Simulation summary

| crystal | space group | case | method | remark | result |
|---|---|---|---|---|---|
| PtGe2 | Pnnm | - | hybrid DFT (HSE06) | - | density of states within about 0.4 eV of the Fermi level 0.295 states/eV per atom |
| Ca3Mg7Ag4 | C2/m | In substituting for Mg (site 2 of 4), 1 in 21 | r²SCAN+SOC | - | density of states within about 0.4 eV of the Fermi level 0.491 states/eV per atom |
| AuAg₃ | C2/m | neutral V(Ag) (next to 8 Ag and 4 Au), periodic cell with 36 atoms | DFT-PBEsol | - | density of states within about 0.4 eV of the Fermi level 0.268 states/eV per atom |
| SrRhCoSn₂ | P4/nmm | - | r²SCAN+rVV10 | - | density of states within about 0.4 eV of the Fermi level 0.696 states/eV per atom |
| MgPtAl | Pnma | neutral Alᵢ, periodic cell with 24 atoms | vdW-DF-cx | - | density of states within about 0.4 eV of the Fermi level 0.319 states/eV per atom |
| Mg₄NiCu₂ | R3̄m | neutral Cuᵢ, periodic cell with 28 atoms | OFR2 | - | density of states within about 0.4 eV of the Fermi level 0.381 states/eV per atom |
| Sc₂Ru₁₂P₇ | P6̄ | Se(P) (7-fold site), substitution level 1/14 | HSEsol | - | density of states within about 0.4 eV of the Fermi level 0.274 states/eV per atom |
| W₂MoAl₃N₆ | P3m1 | neutral V(W) (site 1 of 2), periodic cell with 48 atoms | DFT (r2SCAN) | doubtful: the cells may differ in a second way, such as a distortion that only some of them made, so their differences needn't come from the stated change | density of states within about 0.4 eV of the Fermi level 0.310 states/eV per atom; spin polarisation near the Fermi level -13.86 %; net spin moment of the cell 1.706 μB; largest spin moment on one atom 0.340 μB |